1. gaseous Rh(SiH3)(CO)3, name: tricarbonyl(silyl)rhodium: ωB97M-V without VV10//ωB97X-D3(BJ) magnitude of the dipole moment 1.72 D